DFT results

According to SCAN+rVV10, Cd2HgMgTe4 in Cm, No. 8 has a hole effective mass m_h* harmonically averaged over directions of 0.156 m0. At the TM level, Pt2CuZn in Pmmm, No. 47 shows a volume per atom of 13.6 Å³ per atom.